Relaxed structures from a DFT study of these cases:
- a Ga vacancy with added H near the interface of amorphous SiO2 on β-Ga2O3(-201)
- a Ga vacancy near the interface of amorphous SiO2 on β-Ga2O3(-201)

They can include metastable forms and reference structures, such as a clean host or a free molecule. Learned potentials proposed many of the starting structures, and made any amorphous part.

A periodic cell (Ga59HO156Si33, charge +1, net moment 1 μB), relaxed in r2SCAN:
249
Lattice="10.5862 0 0 0.3246 10.5813 0 0 0 27.0751" pbc="T T T"
Ga 4.119 6.844 0.307
Ga 8.018 0.603 0.374
Ga 10.287 2.902 0.64
Ga 1.782 4.774 0.686
O 9.803 1.121 0.844
O 3.535 5.175 0.856
O 5.844 7.179 0.905
O 8.076 9.404 0.898
O 1.45 3.04 1.121
O 8.989 6.548 1.068
O 2.086 0.335 1.22
Ga 6.402 8.845 1.302
O 10.788 8.889 1.272
O 6.972 1.649 1.423
O 3.057 8.005 1.39
O 4.141 2.392 1.476
O 6.322 4.491 1.466
O 5.162 10.117 1.522
O 9.102 3.871 1.588
O 0.862 5.979 1.702
Ga 4.583 4.101 2.215
Ga 0.177 0.089 2.276
Ga 5.34 1.223 2.332
Ga 7.469 3.251 2.307
Ga 6.613 6.117 2.337
Ga 9.062 8.461 2.268
Ga 2.498 2.106 2.4
Ga 1.502 7.552 2.435
Ga 3.547 9.614 2.406
Ga 9.724 5.466 2.547
O 7.227 8.004 2.976
O 0.814 1.533 3.318
O 1.736 9.323 3.332
O 9.549 10.061 3.263
O 3.508 0.749 3.448
O 3.012 3.682 3.413
O 5.112 5.686 3.405
O 10.079 7.294 3.42
O 5.806 2.886 3.457
O 7.984 5.321 3.466
O 6.378 0.117 3.649
O 8.554 2.3 3.668
O 4.549 8.552 3.688
O 0.157 4.396 3.765
O 2.343 6.549 3.809
Ga 8.056 0.621 4.148
Ga 10.256 2.691 4.206
Ga 1.878 4.825 4.243
Ga 6.216 9.05 4.238
Ga 4.071 6.88 4.271
Ga 1.583 9.431 5.216
Ga 3.416 0.958 5.279
Ga 5.607 3.101 5.255
Ga 7.806 5.209 5.304
Ga 9.989 7.319 5.28
O 5.094 1.428 5.868
O 7.287 3.55 5.898
O 9.479 5.673 5.92
O 1.068 7.793 5.879
O 3.248 9.863 5.869
O 0.089 0.06 5.987
O 7.913 0.725 6.037
O 2.265 2.167 6.045
O 6.615 6.403 6.048
O 8.767 8.501 5.988
O 10.101 2.825 6.085
O 4.458 4.272 6.093
O 1.721 4.943 6.116
O 3.893 7.044 6.126
O 6.046 9.158 6.073
Ga 6.122 0.367 7.038
Ga 9.445 10.056 6.983
Ga 0.716 1.583 7.064
Ga 8.325 2.469 7.103
Ga 2.909 3.681 7.102
Ga 10.519 4.567 7.118
Ga 5.078 5.791 7.117
Ga 2.122 6.678 7.105
Ga 7.253 7.896 7.071
Ga 4.277 8.807 7.103
O 7.663 9.677 7.995
O 9.515 1.221 8.11
O 1.141 3.321 8.121
O 0.564 6.105 8.124
O 5.498 7.572 8.122
O 2.74 8.214 8.138
O 6.779 1.83 8.193
O 8.949 3.989 8.164
O 3.329 5.45 8.177
O 10.429 8.989 8.239
O 4.938 10.342 8.157
O 1.734 0.508 8.288
O 3.929 2.61 8.341
O 6.1 4.744 8.361
O 8.228 6.868 8.415
Ga 9.975 7.302 8.832
Ga 1.54 9.415 8.816
Ga 3.406 0.942 8.929
Ga 5.606 3.067 8.928
Ga 7.782 5.154 8.992
Ga 7.494 9.94 9.757
Ga 5.27 7.747 9.941
Ga 9.361 1.379 9.976
Ga 1.035 3.428 9.977
Ga 3.196 5.576 10.039
O 6.971 8.291 10.527
O 9.15 10.255 10.466
O 0.459 1.788 10.56
O 2.699 3.896 10.584
O 4.888 6.096 10.641
H 7.657 7.601 10.569
O 10.409 4.596 10.734
O 9.939 7.46 10.658
O 1.402 9.488 10.661
O 3.196 1.127 10.759
O 5.489 3.218 10.79
O 7.564 5.117 10.841
O 4.216 8.956 10.762
O 2.054 6.773 10.853
O 6.17 0.247 11.02
O 8.201 2.432 10.977
Ga 10.321 9.146 11.51
Ga 0.38 6.174 11.707
Ga 8.894 4.024 11.765
Ga 5.896 4.929 11.782
Ga 2.681 8.368 11.751
Ga 1.461 0.742 11.878
Ga 3.628 2.832 11.936
Ga 6.506 2.058 11.977
Ga 4.518 10.512 12.005
O 8.262 7.599 12.535
O 10.385 0.113 12.62
Ga 7.183 9.976 12.592
O 2.864 10.007 12.733
O 4.814 1.579 12.751
O 4.29 4.467 12.786
O 0.556 7.87 12.835
O 8.658 8.884 12.839
O 2.001 2.318 12.88
O 9.316 5.499 12.896
O 1.442 5.125 12.958
O 6.858 3.669 13.134
O 3.617 7.293 13.088
O 9.741 2.924 13.229
O 5.645 9.364 13.242
O 7.5 0.937 13.267
O 6.639 6.449 13.316
Ga 9.268 1.204 13.501
Ga 3.094 5.622 13.527
Ga 0.837 3.519 13.664
Ga 5.27 7.679 13.79
Si 8.302 6.272 13.927
Si 10.777 7.873 14.437
Si 6.875 3.87 14.791
O 9.27 7.323 14.793
O 0.603 9.344 14.966
O 7.842 5.144 15.053
O 1.221 6.828 15.087
O 0.687 4.086 15.401
O 9.267 0.62 15.471
O 7.491 2.539 15.494
O 5.4 4.075 15.463
O 4.951 7.24 15.49
O 3.023 5.274 15.564
Si 1.339 5.449 15.906
Si 0.44 10.48 16.084
O 1.164 1.124 16.249
Si 8.035 1.333 16.386
O 3.132 2.909 16.36
Si 4.072 4.215 16.357
Si 4.898 8.081 16.826
O 3.95 9.42 16.799
O 6.881 0.345 16.907
O 6.436 8.5 17.178
Si 2.093 2.052 17.257
O 0.871 5.792 17.387
O 0.342 9.669 17.453
O 8.908 1.767 17.656
O 4.365 4.681 17.881
Si 6.767 9.817 18.045
O 3.085 1.136 18.12
O 4.244 7.243 18.059
O 8.058 4.14 18.187
Si 3.811 10.178 18.243
O 1.244 2.933 18.321
O 9.107 6.431 18.725
Si 4.822 5.949 18.824
O 6.429 6.11 18.796
Si 10.727 6.256 18.756
O 5.352 10.158 18.821
Si 8.433 2.726 18.863
Si 0.947 9.249 18.91
O 2.532 9.542 19.04
Si 7.861 5.465 19.106
O 7.996 9.557 19.064
O 0.754 7.675 19.177
O 7.081 2.138 19.54
Si 0.599 3.453 19.734
O 0.512 5.069 19.777
O 9.693 2.827 19.858
O 10.55 10.095 19.888
O 4.266 5.899 20.337
Si 9.002 9.797 20.323
O 7.861 4.976 20.644
O 1.399 3.044 21.048
Si 6.933 1.541 21.058
O 8.105 0.45 21.168
O 5.48 0.866 21.263
O 9.099 8.533 21.328
O 3.305 10.273 21.712
Si 4.366 5.594 21.949
Si 7.272 4.354 22.027
O 7.296 2.737 22.07
Si 4.128 0.809 22.154
O 3.539 2.294 22.161
O 5.709 4.726 22.171
Si 2.33 3.33 22.337
O 3.008 4.796 22.346
O 0.889 8.768 22.546
Si 9.83 8.633 22.784
Si 2.162 9.769 22.819
O 4.499 6.885 22.922
O 8.25 4.908 23.176
O 1.181 0.576 23.291
O 9.284 9.984 23.51
O 9.324 7.323 23.591
O 4.554 0.51 23.683
O 1.463 3.087 23.71
O 3.068 9.191 24.022
Si 8.26 6.207 24.141
O 6.724 6.635 24.251
Si 0.918 1.714 24.385
Si 5.215 7.183 24.383
Si 4.408 9.895 24.644
O 9.924 1.602 24.734
O 5.531 8.762 24.657
Si 9.001 0.24 24.891
O 8.704 5.788 25.622
O 4.276 6.675 25.582
O 7.68 0.719 25.66
O 1.666 1.419 25.809
O 9.942 9.711 25.922
O 4.09 10.477 26.122
O 0.232 7.228 26.306
O 1.821 9.362 26.333
Si 2.265 0.165 26.662
O 10.724 4.638 26.712
Si 0.384 8.777 26.693
Si 9.789 6.039 26.768

A periodic cell (Ga59HO156Si33, charge +2, net moment 2 μB), relaxed in r2SCAN:
249
Lattice="10.5862 0 0 0.3246 10.5813 0 0 0 27.0751" pbc="T T T"
Ga 4.141 6.855 0.266
Ga 8.042 0.597 0.351
Ga 10.321 2.892 0.588
Ga 1.804 4.779 0.65
O 9.822 1.12 0.836
O 3.566 5.173 0.828
O 5.867 7.18 0.877
O 8.097 9.404 0.889
O 1.493 3.032 1.082
O 8.997 6.534 1.054
O 2.115 0.333 1.212
Ga 6.422 8.845 1.271
O 10.805 8.871 1.256
O 6.976 1.646 1.394
O 6.337 4.497 1.447
O 3.087 8 1.368
O 4.185 2.407 1.502
O 9.135 3.862 1.546
O 5.189 10.127 1.506
O 0.891 5.977 1.673
Ga 0.192 0.072 2.249
Ga 7.501 3.252 2.245
Ga 4.604 4.204 2.231
Ga 9.087 8.448 2.246
Ga 6.668 6.134 2.299
Ga 5.41 1.167 2.375
Ga 2.447 2.097 2.413
Ga 1.525 7.552 2.409
Ga 3.569 9.605 2.376
Ga 9.753 5.463 2.519
O 7.254 7.994 2.952
O 9.578 10.048 3.241
O 0.809 1.53 3.301
O 1.77 9.329 3.303
O 3.548 0.794 3.407
O 5.764 2.875 3.406
O 3.039 3.686 3.354
O 8.009 5.308 3.43
O 5.154 5.713 3.389
O 10.108 7.284 3.392
O 6.422 0.093 3.639
O 8.55 2.301 3.624
O 0.194 4.384 3.715
O 4.583 8.562 3.655
O 2.388 6.541 3.767
Ga 8.102 0.609 4.126
Ga 10.248 2.703 4.177
Ga 1.9 4.832 4.217
Ga 6.256 9.021 4.231
Ga 4.099 6.902 4.266
Ga 5.609 3.117 5.227
Ga 1.608 9.441 5.192
Ga 3.438 0.967 5.265
Ga 7.815 5.234 5.271
Ga 10.005 7.325 5.253
O 5.123 1.437 5.819
O 7.298 3.563 5.832
O 1.091 7.796 5.827
O 3.279 9.87 5.824
O 0.104 0.077 5.929
O 9.496 5.671 5.876
O 8.774 8.506 5.934
O 7.939 0.731 5.992
O 2.276 2.194 5.985
O 10.107 2.846 6.047
O 6.626 6.423 6.017
O 4.474 4.298 6.051
O 1.737 4.959 6.077
O 3.92 7.068 6.111
O 6.059 9.163 6.05
Ga 9.465 10.055 6.932
Ga 6.146 0.367 6.996
Ga 0.735 1.598 7.014
Ga 8.344 2.489 7.043
Ga 2.916 3.708 7.063
Ga 10.525 4.59 7.102
Ga 5.096 5.823 7.107
Ga 2.13 6.704 7.078
Ga 7.266 7.908 7.06
Ga 4.297 8.821 7.117
O 7.688 9.683 7.941
O 9.539 1.233 8.033
O 6.82 1.846 8.113
O 1.149 3.344 8.087
O 8.952 3.999 8.149
O 3.35 5.462 8.127
O 0.571 6.128 8.082
O 5.537 7.597 8.143
O 2.733 8.241 8.089
O 4.947 10.38 8.102
O 1.748 0.526 8.23
O 10.443 9.01 8.19
O 3.938 2.623 8.276
O 6.126 4.756 8.328
O 8.257 6.879 8.38
Ga 5.628 3.056 8.818
Ga 9.99 7.332 8.822
Ga 1.547 9.441 8.795
Ga 3.411 0.964 8.893
Ga 7.797 5.193 8.977
Ga 7.464 9.869 9.704
Ga 9.389 1.371 9.865
Ga 1.04 3.457 9.952
Ga 3.252 5.599 9.98
Ga 5.418 7.79 10.016
O 9.12 10.286 10.429
O 0.459 1.816 10.514
O 2.717 3.924 10.545
O 4.949 6.086 10.583
O 10.097 7.489 10.618
O 1.399 9.554 10.628
O 3.167 1.165 10.712
O 5.546 3.133 10.678
O 10.44 4.654 10.734
O 7.011 8.384 10.701
O 4.205 8.967 10.69
O 7.544 5.06 10.844
O 2.142 6.797 10.783
O 6.086 0.307 10.863
O 8.367 2.377 11.112
Ga 10.289 9.163 11.504
Ga 5.822 4.76 11.586
Ga 0.513 6.231 11.638
Ga 2.681 8.411 11.697
Ga 1.47 0.722 11.841
Ga 8.926 4.225 11.803
Ga 6.441 1.915 11.905
Ga 3.542 2.835 11.934
Ga 4.561 10.542 11.891
Ga 7.279 9.68 12.296
O 10.382 0.176 12.571
O 4.755 1.629 12.715
O 4.313 4.47 12.734
O 8.75 8.633 12.662
O 2.928 10.034 12.69
Ga 9.135 1.448 12.769
O 9.306 5.927 12.761
O 0.849 7.972 12.794
O 1.931 2.35 12.853
O 1.496 5.173 12.942
O 7.491 0.746 13.039
O 3.712 7.296 13.011
O 6.835 3.589 13.126
O 9.677 3.147 13.221
O 5.692 9.514 13.169
Ga 3.158 5.651 13.542
Si 8.723 7.232 13.498
Ga 0.832 3.582 13.672
O 7.103 7.103 13.942
Ga 5.109 8.024 13.891
Si 0.628 8.039 14.422
Si 6.707 3.44 14.744
O 9.675 7.582 14.768
H 7.022 6.821 14.878
O 1.033 9.489 14.951
O 1.552 6.898 15.083
O 7.761 4.75 15.25
O 7.415 2.158 15.369
O 5.299 3.761 15.439
O 0.664 4.22 15.371
O 4.872 7.263 15.469
O 3.091 5.168 15.589
O 9.2 0.22 15.655
Si 1.424 5.507 15.918
O 7.248 5.568 16.129
Si 0.448 10.389 16.154
Si 8.014 1.05 16.396
O 3.025 2.802 16.425
Si 4.031 4.04 16.399
O 1.032 1.113 16.452
Si 4.814 7.992 16.891
O 3.893 9.339 16.891
O 6.782 0.204 16.994
O 6.359 8.355 17.25
Si 2.039 1.968 17.397
O 0.887 5.875 17.372
O 0.451 9.404 17.426
O 8.807 1.723 17.617
O 4.426 4.515 17.891
O 4.153 7.054 18.029
Si 6.706 9.675 18.121
O 3.066 1.053 18.226
O 8.029 4.103 18.205
Si 3.772 10.089 18.349
O 1.264 2.906 18.449
O 9.068 6.404 18.682
Si 8.372 2.663 18.84
Si 4.8 5.814 18.836
O 6.395 6.055 18.845
Si 10.689 6.226 18.759
Si 0.938 9.137 18.949
O 5.306 10.008 18.923
Si 7.846 5.429 19.123
O 2.516 9.438 19.15
O 7.953 9.418 19.108
O 0.721 7.59 19.321
O 7.022 2.1 19.542
O 9.628 2.738 19.848
Si 0.515 3.409 19.801
O 0.411 5.015 19.759
O 10.508 10.051 19.83
O 4.223 5.782 20.337
Si 8.982 9.737 20.325
O 7.875 4.955 20.663
O 8.081 0.402 21.148
Si 6.919 1.505 21.06
O 1.259 3.075 21.168
O 5.466 0.841 21.29
O 9.105 8.491 21.346
O 3.297 10.255 21.718
Si 7.274 4.316 22.033
Si 4.361 5.546 21.957
Si 4.098 0.813 22.148
O 3.488 2.288 22.087
O 7.305 2.699 22.07
O 5.71 4.687 22.184
Si 2.299 3.327 22.372
O 3 4.78 22.401
O 0.891 8.746 22.553
Si 9.837 8.601 22.793
Si 2.157 9.752 22.82
O 4.513 6.869 22.888
O 8.246 4.873 23.189
O 1.17 0.559 23.296
O 9.29 9.962 23.509
O 9.339 7.295 23.612
O 4.489 0.559 23.699
O 1.499 3.068 23.78
O 3.062 9.181 24.03
Si 8.261 6.181 24.135
O 6.734 6.637 24.243
Si 5.227 7.192 24.339
Si 0.92 1.689 24.397
O 5.542 8.778 24.591
Si 4.406 9.897 24.625
O 9.924 1.595 24.745
Si 9.002 0.23 24.876
O 4.287 6.698 25.549
O 7.679 0.703 25.647
O 8.691 5.75 25.623
O 1.659 1.379 25.824
O 9.956 9.716 25.924
O 4.105 10.445 26.128
O 0.224 7.213 26.283
O 1.837 9.32 26.339
Si 2.275 0.126 26.651
O 0.163 4.628 26.687
Si 9.789 6.02 26.743
Si 0.387 8.758 26.673

A periodic cell (Ga59HO156Si33, charge +2, net moment 2 μB), relaxed in r2SCAN:
249
Lattice="10.5862 0 0 0.3246 10.5813 0 0 0 27.0751" pbc="T T T"
Ga 4.143 6.84 0.286
Ga 8.045 0.587 0.363
Ga 10.315 2.884 0.606
Ga 1.805 4.764 0.652
O 9.826 1.107 0.842
O 3.561 5.166 0.834
O 5.871 7.166 0.889
O 8.104 9.389 0.892
O 1.476 3.032 1.104
O 9.006 6.53 1.064
O 2.108 0.316 1.222
Ga 6.428 8.832 1.275
O 10.809 8.864 1.265
O 7 1.631 1.417
O 6.349 4.479 1.447
O 3.092 7.992 1.384
O 4.17 2.382 1.464
O 5.194 10.105 1.513
O 9.137 3.849 1.576
O 0.894 5.961 1.688
Ga 4.607 4.106 2.191
Ga 0.206 0.073 2.257
Ga 5.372 1.204 2.32
Ga 7.499 3.239 2.279
Ga 6.648 6.109 2.312
Ga 9.088 8.443 2.255
Ga 2.514 2.093 2.381
Ga 1.528 7.543 2.407
Ga 3.575 9.602 2.387
Ga 9.755 5.451 2.522
O 7.253 7.991 2.966
O 0.842 1.521 3.303
O 1.768 9.312 3.315
O 9.58 10.044 3.253
O 3.545 0.748 3.429
O 5.826 2.875 3.432
O 3.045 3.671 3.389
O 8.012 5.308 3.445
O 5.146 5.678 3.39
O 10.107 7.277 3.406
O 6.4 0.111 3.646
O 8.569 2.297 3.663
O 4.573 8.552 3.683
O 0.18 4.394 3.755
O 2.368 6.546 3.792
Ga 8.085 0.607 4.115
Ga 10.281 2.684 4.166
Ga 1.906 4.819 4.204
Ga 4.098 6.875 4.24
Ga 6.246 9.037 4.219
Ga 5.64 3.091 5.225
Ga 1.627 9.42 5.189
Ga 3.465 0.949 5.258
Ga 7.837 5.207 5.274
Ga 10.026 7.303 5.257
O 0.133 0.053 5.949
O 5.135 1.426 5.871
O 7.315 3.552 5.884
O 9.502 5.666 5.922
O 1.1 7.789 5.863
O 3.283 9.863 5.862
O 7.95 0.706 6.011
O 2.31 2.162 6.016
O 6.659 6.397 6.045
O 8.806 8.48 5.982
O 10.14 2.823 6.051
O 4.503 4.262 6.077
O 1.758 4.934 6.081
O 3.928 7.042 6.102
O 6.082 9.153 6.061
Ga 9.493 10.037 6.938
Ga 6.168 0.344 7.021
Ga 0.771 1.569 7.013
Ga 8.375 2.453 7.031
Ga 2.943 3.678 7.063
Ga 10.569 4.554 7.078
Ga 5.111 5.793 7.084
Ga 2.163 6.678 7.066
Ga 7.287 7.894 7.06
Ga 4.312 8.806 7.088
O 9.57 1.212 8.031
O 7.699 9.659 7.993
O 1.178 3.319 8.093
O 3.365 5.441 8.137
O 0.614 6.09 8.093
O 5.529 7.565 8.107
O 2.778 8.21 8.126
O 6.854 1.811 8.176
O 8.998 3.948 8.167
O 10.477 9.002 8.21
O 4.979 10.341 8.158
O 1.768 0.517 8.279
O 3.954 2.607 8.321
O 6.135 4.741 8.34
O 8.272 6.864 8.431
Ga 5.647 3.043 8.826
Ga 10.041 7.306 8.785
Ga 1.586 9.418 8.811
Ga 3.439 0.941 8.924
Ga 7.826 5.136 8.93
Ga 9.418 1.391 9.847
Ga 7.516 9.895 9.762
Ga 1.058 3.456 9.943
Ga 5.293 7.751 9.926
Ga 3.224 5.579 9.982
H 7.7 7.541 10.316
O 9.172 10.308 10.428
O 0.468 1.831 10.548
O 7.023 8.215 10.504
O 2.727 3.906 10.565
O 4.925 6.069 10.577
O 10.062 7.501 10.593
O 5.583 3.14 10.708
O 10.473 4.676 10.705
O 1.445 9.543 10.654
O 3.233 1.139 10.764
O 7.558 5.081 10.815
O 2.155 6.81 10.816
O 4.276 8.961 10.78
O 6.207 0.178 11.059
O 8.376 2.381 11.119
Ga 10.316 9.171 11.493
Ga 5.846 4.81 11.619
Ga 0.508 6.258 11.648
Ga 1.505 0.71 11.842
Ga 8.963 4.271 11.767
Ga 2.724 8.396 11.777
Ga 6.486 1.961 11.913
Ga 3.577 2.821 11.941
Ga 4.597 10.507 12.031
O 10.397 0.187 12.574
O 8.662 8.652 12.552
Ga 9.22 1.516 12.748
O 4.326 4.462 12.745
O 9.338 5.946 12.701
Ga 7.336 9.882 12.657
O 2.932 10.034 12.74
O 4.821 1.631 12.757
O 0.787 7.984 12.792
O 1.966 2.343 12.87
O 1.513 5.192 12.949
O 3.773 7.299 13.053
O 7.556 0.946 13.205
O 9.714 3.211 13.194
O 6.844 3.672 13.175
O 5.717 9.47 13.312
Si 8.54 7.195 13.369
Ga 3.175 5.667 13.535
O 6.967 6.863 13.504
Ga 0.874 3.595 13.668
Ga 5.372 7.773 13.862
Si 0.447 8.042 14.407
O 9.465 7.611 14.667
Si 6.623 3.486 14.755
O 0.876 9.488 14.931
O 1.351 6.913 15.098
O 0.623 4.204 15.369
O 7.809 4.866 15.362
O 7.37 2.31 15.493
O 5.277 3.935 15.47
O 4.899 7.209 15.496
O 3.014 5.241 15.589
O 9.149 0.321 15.65
Si 1.335 5.521 15.913
O 7.45 5.798 16.077
Si 0.392 10.438 16.137
O 1.018 1.145 16.397
Si 7.987 1.129 16.444
O 3.004 2.869 16.412
Si 3.965 4.143 16.419
Si 4.82 8.02 16.861
O 3.891 9.365 16.851
O 6.753 0.275 17.011
O 6.359 8.41 17.235
Si 2.013 2.002 17.364
O 0.822 5.847 17.383
O 0.394 9.475 17.423
O 8.81 1.756 17.666
O 4.36 4.597 17.91
O 4.153 7.14 18.054
Si 6.682 9.721 18.124
O 3.051 1.082 18.166
O 7.999 4.133 18.211
Si 3.752 10.116 18.305
O 1.227 2.917 18.433
O 9.047 6.419 18.715
O 6.376 6.083 18.827
Si 10.67 6.245 18.779
Si 8.357 2.705 18.878
Si 4.773 5.888 18.856
Si 0.91 9.181 18.933
O 5.275 10.048 18.909
Si 7.816 5.451 19.148
O 2.488 9.485 19.11
O 7.929 9.465 19.112
O 0.706 7.626 19.285
O 7.006 2.139 19.569
Si 0.515 3.435 19.806
O 0.424 5.046 19.783
O 10.489 10.08 19.837
O 9.614 2.798 19.877
Si 8.964 9.765 20.333
O 4.22 5.838 20.361
O 7.829 4.966 20.679
Si 6.901 1.523 21.081
O 8.074 0.431 21.16
O 1.274 3.076 21.155
O 5.454 0.844 21.291
O 9.092 8.511 21.344
O 3.284 10.264 21.716
Si 4.342 5.569 21.979
O 3.489 2.299 22.096
O 7.28 2.712 22.098
Si 7.246 4.327 22.062
Si 4.087 0.818 22.152
O 5.683 4.698 22.205
Si 2.294 3.332 22.377
O 2.981 4.793 22.4
O 0.884 8.755 22.547
Si 9.83 8.614 22.792
Si 2.15 9.758 22.824
O 4.499 6.885 22.91
O 8.236 4.885 23.198
O 1.165 0.565 23.302
O 9.284 9.971 23.51
O 9.334 7.302 23.603
O 4.482 0.563 23.699
O 1.486 3.071 23.779
O 3.059 9.186 24.028
Si 8.258 6.196 24.144
O 6.729 6.649 24.245
Si 0.916 1.692 24.408
Si 5.224 7.205 24.358
O 5.542 8.79 24.598
Si 4.401 9.903 24.632
O 9.921 1.594 24.755
Si 9.003 0.226 24.887
O 8.692 5.77 25.629
O 4.289 6.708 25.566
O 7.679 0.693 25.658
O 1.659 1.381 25.831
O 9.961 9.704 25.92
O 4.105 10.449 26.132
O 0.235 7.208 26.293
O 1.841 9.324 26.343
Si 2.278 0.131 26.662
O 0.152 4.623 26.695
Si 0.395 8.755 26.681
Si 9.794 6.02 26.752
